Calculated properties

DFT (PBEsol) predicts that Al diffusion along the Σ7 (321)[-111] symmetric tilt grain boundary in bcc Mo (remark: the same calculation in r2SCAN missed its lab check) has a migration barrier of the pair of substitutional Al and a vacancy on Mo sites (along [-111]) of 1.36 eV, a migration barrier of the pair of substitutional Al and a vacancy on Mo sites (along [1-45]) of 1.93 eV, a migration barrier of the Al interstitial or interstitialcy (along [-111]) of 0.35 eV and a migration barrier of the Al interstitial or interstitialcy (along [1-45]) of 3.19 eV.